First-principles data

With MS2, we obtain for the (110) face of 3C-silicon carbide (No. 216) (10.9 Å film, hydrogen-capped) a computed smallest direct gap of 2.237 eV. In experiments on bulk SiC (3C, F-43m), the smallest direct gap is 6.0 eV (298 K).
Calculations on the (001) face of rock-salt barium oxide (8.4 Å film) with HSE06 yield a computed smallest direct gap of 3.039 eV. Experiment gives bulk BaO (NaCl type, Fm-3m) a smallest direct gap of 3.98 eV (single crystal, 2 K, direct gap at X point).
With HSE06, we obtain for SrCaPBr (No. 123) a computed smallest direct gap of 0.530 eV.
Calculations on the (001) surface of Sc2TaNbO8 (Immm) (10.3 Å film) with r2SCAN yield a computed smallest direct gap of 2.459 eV.
Calculations on the (110) surface of chalcopyrite AgGaS2 (I-42d) (6.1 Å film) with PBE0@PBE yield a computed smallest direct gap of 3.700 eV. Experiment gives bulk AgGaS2 (I-42d) a band gap of 2.67 eV.
With PBEsol, we obtain for hafnium germanate (HfGeO4) (No. 88) a computed smallest direct gap of 3.874 eV.
With revPBE, we obtain for the (110) face of α-cesium chloride (5.8 Å film) a computed smallest direct gap of 4.374 eV. When bulk CsCl (CsCl type, Pm-3m) is measured, the band gap is 8.3 eV (mostly low-temperature values).
With PBE, we obtain for the (010) face of ordered Sn0.5Ge0.5N (No. 46) (3.9 Å film) a computed smallest direct gap of 1.182 eV.